First-principles data

zircon-type LuO₄V (-1.2% strain applied along the [001] axis) was studied in DFT (r2SCAN), where its lattice constant a equals 7.040 angstrom, its unit-cell edge length c equals 6.140 angstrom, its D_calc equals 6.327 g/cm³, its average nearest-neighbour interatomic distance equals 1.794 angstrom, its minimum distance from O to its nearest neighbors equals 1.703 angstrom and its first-shell O bond distance (max.) equals 1.703 angstrom. Experiment gives LuO4V (zircon-type, I41/amd) a density of 6.266 g/cm³ (single crystal, 296 K, X-ray density, single-crystal X-ray diffraction). Experiment gives unstrained LuO4V (zircon, I41/amd) a = 7.026, c = 6.231 Å.